Simulation summary

CuK<sub>3</sub>S<sub>2</sub> (I4<sub>1</sub>32, No. 214) was studied in DFT-r2SCAN, where its magnetic moment equals 0.00 μB per atom.
ordered Sn<sub>0.2</sub>Ge<sub>0.4</sub>Si<sub>0.4</sub> (C2/m, No. 12) was studied in the study of doping limits (r2SCAN+rVV10, against HSE06's band edges), where its p-type doping limit above the VBM equals -1.91 eV and its n-type dopability limit below the conduction-band minimum (CBM) equals 0.04 eV.
Within DFT-r2SCAN, the (1 0 1) facet of Hf<sub>3</sub>Sr<sub>8</sub>Ge<sub>5</sub>O<sub>24</sub> (I4<sub>1</sub>/a, No. 88) (remark: perhaps lowered by a distortion) is found to have a surface energy σ of 1.41 J/m2.
The (1 1 4) facet of Pd<sub>7</sub>Co (I4/mmm, No. 139) was studied in RPBE, where its electron work function equals 4.90 eV.
Within r2SCAN+rVV10, ordered Mg<sub>0.8</sub>Zn<sub>0.2</sub>O (C2/m, No. 12) is found to have a calculated bandgap energy of 4.42 eV.
Al2CS (Pmc21) was studied in DFT-r2SCAN, where its bulk modulus B equals 119 GPa.
VW8O25 (P-1) was studied in DFT-r2SCAN, where its G equals 73 GPa and its elastic modulus equals 192 GPa.
Within r2SCAN+U+rVV10, CuGa3O5 (P21/m) is found to have a formation energy of -1.90 eV per atom.
Within DFT-r2SCAN, Ir<sub>4</sub>LaCsSi<sub>4</sub> (P4/mmm, No. 123) is found to have a G of 52 GPa and an elastic modulus of 128 GPa.
Zn3WO6 (Pa-3) was studied in r2SCAN+rVV10, where its bulk modulus B equals 128 GPa.
TaBe<sub>3</sub>N<sub>3</sub> (P-6m2, No. 187) was studied in DFT-HSE06, where its calculated bandgap energy equals 2.15 eV.
Within r2SCAN+U, FeLiGeO<sub>4</sub> (Pnma, No. 62) is found to have a formation energy of -1.95 eV per atom.